compound & space group & functional & B0 [GPa] \\
\hline
Pt₂YB₂ & C2/c, no. 15 & r2SCAN & 184 \\